Calculated properties

PBEsol on r2SCAN geometries predicts that H on O's site (1.0 Å outside the electrode's outer plane; nearest its centre are H at 0.0 Å, Mo at 1.9 Å and Mo at 2.0 Å) in a stack of Mo(110)/a-Al₂O₃/Mo(110) MIM structure with 6.2 added oxygen atoms per nm² (remark: atoms' shifts narrowly missed their lab check; one small model of the interface; the stack has a lower, rebuilt form) has a defect-induced initial-state ΔEB(Mo 3d) for one atom at a distance of 1.9 Å from the defect center of -0.12 eV, a defect-induced initial-state ΔEB(Mo 3d) for one atom at a distance of 2.0 Å from the defect center of -0.13 eV, a defect-induced initial-state ΔEB(Mo 3d) for one atom at a distance of 2.1 Å from the defect center of -0.24 eV, a defect-induced initial-state ΔEB(Al 2p) for one atom at a distance of 2.6 Å from the defect center of 0.05 eV, a defect-induced initial-state ΔEB(O 1s) for one atom at a distance of 2.6 Å from the defect center of -0.16 eV and an initial-state contribution to the defect-induced O 1s binding-energy shift ΔEB of an individual atom 2.8 Å from the defect center (algebraically lower of 2 distinct shifts at that distance) of 0.01 eV.